Computed values

Task: estimate the r²SCAN result for a Fe atom occupying an Y lattice site (Fe_{Y}) in trigonal yttrium oxyfluoride.
Answer: Bader charge of the Fe atom (defect charge -3) 0.44 e